First-principles data

monolayer PbI2 stacked on monolayer In2Se3-oct / r2SCAN+rVV10 / binding energy between the layers: 10.1 meV/Å² / interface spacing: 3.59 Å / interlayer dipole step: -0.103 eV
Pb3Os on amorphous Al2O3 / DFT-r2SCAN (remark: a learned potential made the glass) / vacuum work function of the separated metal slab: 3.90 eV / W_sep (unrelaxed): 0.268 J/m²
Mg3Nb6O11 (11-20) contacted by Cu3Au (110) / r2SCAN+rVV10 with HSE06 band edges (remark: this method failed a lab check: a barrier's change between two metals on one substrate) / φ_Bn: 0.478 eV / φ_Bp: 0.704 eV
Al0.9375In0.0625N/AlN interface on a (0001) AlN substrate / HSE06 with spin–orbit coupling / conduction band lineup (second layer measured from the first layer): 0.481 eV / calculated energy gap of the first layer: 4.97 eV / calculated energy gap of the second layer: 5.64 eV
film of Sb2Se3 (101) on BaMg2Sb2 (0001), coincidence cell 2 / r2SCAN+rVV10 / ideal work of separation: 0.443 J/m² / minimum atom–atom distance between film and substrate: 2.64 Å / dipole potential step across the interface: 0.663 eV
Pnma LaFeO3(110) on P63mc BeO(0001)B, fit 2 / r2SCAN+rVV10 / ideal work of separation: 1.96 J/m² / minimum atom–atom distance between film and substrate: 1.53 Å / dipole potential step across the interface: -0.884 eV
Zn8TeSe7 (space group F-43m), (100) surface / DFT-r2SCAN / surface energy γ: 0.55 J/m²
LaSi on InP(110) / r2SCAN with HSE06 band edges (remark: this method failed a lab check: a barrier's change between two contacts on one III–V crystal; this method failed a lab check: a barrier's change between two nitrides or other such compounds on Si or Ge) / φ_Bn: 0.172 eV / φ_Bp: 1.16 eV
Fd-3m MgAl2O4(100) on I-4 ZnGa2Se4(001), fit 2 / r2SCAN+rVV10 / minimum atom–atom distance between film and substrate: 1.84 Å
film of SrWO4 (001) on Cu2ZnSnS4 (001), coincidence cell 2 / r2SCAN+rVV10 / ideal work of separation: 0.738 J/m² / minimum atom–atom distance between film and substrate: 2.07 Å / dipole potential step across the interface: -0.751 eV
Er2O2Se (01-11) on AgScSe2 (10-12), coincidence cell 4 / r2SCAN+rVV10 with HSE06 band edges (remark: 4f levels left out) / valence band lineup (film measured from the substrate): -0.769 eV / conduction band lineup (film measured from the substrate): 0.855 eV
P63/mmc Tb(0001) on R-3m Ba3Nb2O8(01-15), fit 2 / r2SCAN+rVV10 (remark: this method failed a lab check: work of separation) / ideal work of separation: 1.63 J/m²
CdZnTe2 (001) [zincblende (100)] contacted by WN (10-10) / r2SCAN+rVV10 with HSE06 band edges (remark: this method failed a lab check: a barrier's change between two metals on one substrate) / φ_Bn: 1.65 eV / φ_Bp: -0.124 eV
Sb3Al on an a-ZrO2 substrate / DFT-r2SCAN (remark: a learned potential made the glass; this method failed a lab check: effective work function on HfO₂) / effective gate work function φ_m,eff: 4.03 eV
Rb2PtCl6 (100) on TmN (100), coincidence cell 2 / r2SCAN+rVV10 with HSE06 band edges (remark: 4f levels left out) / valence band lineup (film measured from the substrate): -2.11 eV / conduction band lineup (film measured from the substrate): -0.0276 eV
AlP (110) on BaSb2O6 (10-11) / r2SCAN+rVV10 with HSE06 band edges / valence band lineup (film measured from the substrate): 3.38 eV / conduction band lineup (film measured from the substrate): 0.783 eV